Simulation summary

Calculations on SiH3 adsorbed on Si-terminated PtSi(011) (axes b < a < c) precovered with 5.1 F per nm² (1.58 nm² cell) with rev-vdW-DF2 yield a shortest Si–Pt bond length between adsorbate and surface of 2.48 Å and a d_Si–H of the adsorbed species of 1.49 Å.